DFT results

Q: What does transition-state theory on r2SCAN+rVV10 give for the reaction Ru(tmm)(CO)3 → Ru(tmm)(CO)2* + CO* (Ru(tmm)(CO)3 = tricarbonyl(trimethylenemethane)ruthenium) at a full inhibitor layer of isopropanol (bound by iPrOH → C3H7O* + ½ H2; 5.0 per nm²), less one molecule per cell, on clean TiN(100) (1.78 nm² cell, gas at 10 Pa) (remark: not checked against measurements; from a constrained structure, not a true saddle; the top may be a constrained point on the way into the layer; with estimated vibrations)?
A: The base-10 logarithm of the reverse rate coefficient in s⁻¹ at 250 °C is 8.1.